{"formula": "hexagonal AsBaCu", "sg": "P6̄m2", "xc": "HSE06", "theoretical energy band gap [eV]": 0.61}